- Al2 C3 V5 (space group R-3m, No. 166), applied [1-100]–[11-20] shear of +4.5%: r2SCAN+D3(BJ)-ATM electronic DOS in a window of about ±0.2 eV centered on the Fermi energy 0.497 states/eV per atom
- Ge6 S2 Se3 Te1 (space group P1, No. 1), (001) in-plane biaxial strain of -3%: GGA-PBEsol unit-cell parameter a 6.575 Å, lattice parameter b 6.602 Å, unit-cell parameter c 6.882 Å, mass density 5.682 g/cm^3, ⟨dNN⟩ 2.548 Å, shortest Ge–X distance (X in the first shell) 2.457 Å
- Cr1 P1 Pd1 (space group P-62m, No. 189), ↑↑↓ spin order: rVV10 electronic DOS in a window of about ±0.2 eV centered on the Fermi energy 0.739 states/eV per atom, spin polarization near the Fermi level -6.65 %, max. atomic spin moment ms 2.778 μ_B, energy relative to the ferromagnetically initialized state 146.8 meV per Cr atom
- xenon tetrafluoride (space group I4/m, No. 87), under 4 GPa: evGW@r2SCAN computed smallest valence-to-conduction band gap at the same k-point 8.094 eV
- Ag5 Ni1 Pt4 (space group Pmmm, No. 47): GGA-PBEsol lowest zone-centre optic mode frequency (negative when imaginary) 17.80 cm⁻¹
- corundum-type Mg4Ta2O9, (11-20) in-plane biaxial strain of +1%: GGA-PBEsol (remark: doubtful) harmonic average of the effective mass of holes over crystal directions 1.247 mₑ
- I3 Ni3 Sb1 (space group Pm, No. 6): LAK electronic DOS in a window of about ±0.2 eV centered on the Fermi energy 0.928 states/eV per atom
- Mn1 O7 Sn2 Sr1 (space group Ama2, No. 40): PBE+U average volume per atom 16 Å3/atom